Simulation summary

Calculations on Pb2ScNbO6 (R3m) with r2SCAN+rVV10 yield a net moment of 0.0 μB per atom.

With r2SCAN+U, we obtain for CaNiO3 (P63/mmc) a net moment of 0.0 μB per atom.

Calculations on CsSc5S8 (C2/m) with r²SCAN yield a net moment of 0.0 μB per atom.

Calculations on VFeB8 (P2/m) with PBE yield a net moment of 0.0 μB per atom.

Calculations on HgH2 (Cmc21) with rev-vdW-DF2 yield a net moment of 0.0 μB per atom.

With PBEsol, we obtain for Ti5Bi3 (P63/mcm) (remark: the magnetic order is undecided) a net moment of 0.1 μB per atom.

Calculations on K2Be5H12 (Cm) with r²SCAN yield a net moment of 0.0 μB per atom.

With r²SCAN, we obtain for KLaTe2 (R-3m) a net moment of 0.0 μB per atom.